DFT results

According to SevenNet-0 (machine-learned potential), Ca3PIBr2 (P4/mmm) has a lowest optical phonon frequency at Γ (imaginary shown as negative) of 20.07 cm⁻¹.

At the HSE03 level, ZrPtPdZn (F-43m) shows a density of states within about 0.2 eV of the Fermi energy of 0.499 states/eV per atom and an average Fermi velocity of 5.950 10⁵ m/s.

At the PET-MAD-S 1.6 (machine-learned potential) level, Sc5Y3N8 (R-3m, no. 166) shows a single-crystal elastic constant C44 of 144.0 GPa, a Poisson's ratio (Hill) of 0.173, a v_L (polycrystal) of 8.454 km/s, a polycrystalline transverse sound velocity of 5.317 km/s and a Debye temperature (elastic) of 750.1 K.

At the DFT-PBEsol level, Li2CdThTe4 (P2/m) (remark: doubtful) shows a mean clamped-ion dielectric constant of 10.57 and a direction-averaged n(0) of 3.251.

According to hybrid DFT (HSE06), Zr4N2SbS (P-6m2) has a formation energy per atom of -1.5 eV per atom.

According to SevenNet-l3i5 (machine-learned potential), RbBiIn2Cl6 (R3) has an incompressibility of 14 GPa.

At the PET-MAD-S 1.6 (machine-learned potential) level, Ag2ZnPbTe4 (I-42m, no. 121) shows a lowest optical phonon frequency at Γ (imaginary shown as negative) of 39.70 cm⁻¹.

At the DFT (LDA) level, Cu3In2FeS6 (C2, no. 5) (remark: not the ground state) shows a magnetization M of 0.3 μ_B/atom.